Compound & Symmetry & System & Theory & Remark & Result \\
\hline
α-aluminum oxide & R-3c & vanadium substitutional on Al, charge state -1, 3 unpaired electrons, free-carrier scattering neglected, directionally averaged & PBEsol (partly with r2SCAN force constants) + T-matrix and Boltzmann transport & the same calculation in r2SCAN missed its lab check on dopants that give free carriers; the defect's scattering is probably a little low; leaves out scattering by the defect's spin or reorientation & threshold defect concentration (10% decrease in lattice thermal conductivity κ_lat, 300 K) 7.7e+19 per cm³ \\
GaAs (gallium(III) arsenide) & - & point defect Fe_Ga, charge-neutral, N↑ − N↓ = 5 & PBEsol (partly with r2SCAN force constants) + T-matrix and Boltzmann transport & the same calculation in r2SCAN missed its lab check; leaves out scattering by the defect's spin or reorientation; the change in the bonds probably reaches beyond the atoms calculated & threshold defect concentration (10% decrease in lattice thermal conductivity κ_lat, 300 K) 4.4e+19 per cm³; threshold defect concentration (50% decrease in lattice thermal conductivity κ_lat, 300 K) 6.5e+20 per cm³ \\